r2SCAN+rVV10 gives Si (110) [Fd3̄m]/Ba₃P₂O₈ (0001) [R3̄m] an interface separation energy of 0.226 J/m2, a minimum interfacial distance of 3.55 Å and an interface dipole Δ of 0.811 eV.

r2SCAN+rVV10 gives TiAl (110) [P4/mmm]/MgSb₂O₆ (101) [P4₂/mnm], coincidence cell 3 (remark: this method failed a lab check: work of separation) an interface separation energy of 3.34 J/m2.

r2SCAN+rVV10 predicts that Pm-3m KMgF3(100) on P63/mmc WSe2(0001) has an interface separation energy of 0.349 J/m2, a minimum interfacial distance of 3.00 Å and an interface dipole Δ of 0.0802 eV.

r2SCAN with HSE06 band edges gives Al in contact with AlP (001) (remark: this method failed a lab check: a barrier's change between two contacts on one III–V crystal; this method failed a lab check: a barrier's change between two nitrides or other such compounds on Si or Ge) an electron injection barrier of 0.704 eV and a hole injection barrier of 1.55 eV.